Calculated properties

compound, space group, system, method, remark, result
La2Pd2SiAs, P-6m2, "(11-20) surface, 4.3 Å film", DFT-PBEsol, -, density of states within about 0.2 eV of the Fermi level 0.759 states/eV per atom
PbO2 (lead(IV) oxide), "Pnma, No. 62", "Y_Pb, 1/8 substitution", DFT-r2SCAN, -, lattice constant a 8.034 Å; lattice constant b 3.559 Å; lattice constant c 5.644 Å; mean distance from the doped site to its 7 nearest neighbours 2.311 Å; change in volume per atom 0.894 %
Pd2Te3, "R-3c, No. 167", "I_Te, 1/18 substitution", DFT-HSE06, -, density of states within about 0.4 eV of the Fermi level 0.434 states/eV per atom
O6ScY3, "R-3, No. 148", "Ag_Y, 1/12 substitution", DFT-PBEsol, -, substitution energy 10.2 eV
Mo2S2SeTe, "P-6m2, No. 187", "neutral Se_S (site 2 of 2), 36-atom cell, chemical potentials of the pure elements", rVV10, -, formation energy 0.4 eV
Si3C2Ge, Pmn21, "(110) surface, 8.9 Å film", v2-sregTM, -, work function 4.4 eV
CuNi4Se8, "F-43m, No. 216", "(001)-oriented surface, t_film = 4.9 Å", vdW-DF3-opt2, -, work function 5.4 eV
Al3AuRu2, "P4/mmm, No. 123", "(110)-oriented surface, t_film = 6.5 Å", r2SCAN+SOC, doubtful: it includes the strain energy of another functional's geometry, surface energy 1.9 J/m²
SSe3TeZn5, "R3m, No. 160", "(11-20)-oriented surface, t_film = 8.0 Å", DFT-r2SCAN, -, electron affinity 3.5 eV
Ir2Si2TaZr, "P21/m, No. 11", "Sc_Ta, 1/4 substitution", HISS, -, density of states within about 0.4 eV of the Fermi level 0.328 states/eV per atom
Al8FeRh2, -, "(001) thin film, ca. 11 Å thick, in the ordered crystal's own setting, outermost Al sites occupied by In", DFT-HSE06, doubtful, net magnetic moment 0.1 μB per atom
Bi2O6U, "P-3m1, No. 164", "(11-20)-oriented surface, t_film = 7.7 Å", DFT-HSE06, -, calculated smallest direct gap 3.068 eV
Ni2TeY5, "Fmmm, No. 69", "Se_Te, 1/4 substitution", DFT-PBEsol, -, substitution energy -0.3 eV
CoNbTe2, "P3m1, No. 156", -, r2SCAN+D3(BJ), -, calculated smallest direct gap 0.853 eV
B2Co3Mn, "Fmm2, No. 42", "neutral Co_B, periodic cell with 36 atoms", DFT-HSE06, -, density of states within about 0.4 eV of the Fermi level 0.264 states/eV per atom; spin polarisation near the Fermi level -19.37 %; net spin moment of the cell 46.06 μB; largest spin moment on one atom 3.282 μB
Zr8CO3, C2/m, "neutral Zr vacancy (site 1 of 3), 36-atom cell, from the pure elements", DFT-PBEsol, -, formation energy 3.5 eV
MnO6WZn2, "R3, No. 146", "neutral Mn_Zn (6-fold site), periodic cell with 40 atoms", DFT-r2SCAN, not the ground state, net spin moment of the cell 25 μB; largest spin moment on one atom 4.250 μB
In8S2Se5Te, -, two-dimensional structure, DFT-r2SCAN, doubtful, ionization potential 6.1 eV
HfS2Se2Zr, "P2/m, No. 10", "Bi_Se (next to 3 Zr), 1/8 substitution", rVV10, doubtful, net spin moment of the cell 0.109 μB; largest spin moment on one atom 0.034 μB
AlO3V, "P21/m, No. 11", "(100)-oriented surface, t_film = 9.8 Å", r2SCAN+D3(BJ), not the ground state, surface energy 1.8 J/m²
MoNb, "P4/nmm, No. 129", "(100)-oriented surface, t_film = 9.0 Å", PET-OMAD-S (machine-learned potential), -, surface energy 2.6 J/m²
Mg2C3, C2/m, -, DFT-r2SCAN, -, calculated widest gap near the Fermi level 1.865 eV; calculated gap between filled and empty levels 1.865 eV
TaMnTe2, P21/c, -, r2SCAN+D3(BJ), without LO-TO splitting, highest zone-center phonon frequency 338 cm⁻¹
CoNi2Si4Ti2, "P3m1, No. 156", "(11-20)-oriented surface, t_film = 3.8 Å", BEEF-vdW, doubtful: it includes the strain energy of another functional's geometry, surface energy 1.9 J/m²